Calculated properties

* Li2Nb3O3 [Cm]: r²SCAN formation energy from the elements -1.93 eV/atom
* Zn3VO5 [P-1, triclinic]: r2SCAN+U+rVV10 formation energy from the elements -1.89 eV/atom
* Ac2O2Se [P-3m1, trigonal]: r2SCAN+rVV10 formation energy from the elements -3.39 eV/atom
* NiAlSi2P4 [I-42m, tetragonal]: r²SCAN formation energy from the elements -0.37 eV/atom